crystal & symmetry & functional & remark & result \\
\hline
MgTiO$_{3}$ (magnesium titanate) & C2/m, #12 & r²SCAN & - & lowest optical phonon at the zone centre (negative if imaginary) 132.1 cm⁻¹ \\
Mo$_{3}$S$_{5}$Se$_{3}$Ti & P3m1, #156 & GFN1-xTB (tight binding) & doubtful: it relaxed to a cell whose proportions differ from the given one's by over 8% & calculated smallest direct gap 0.425 eV \\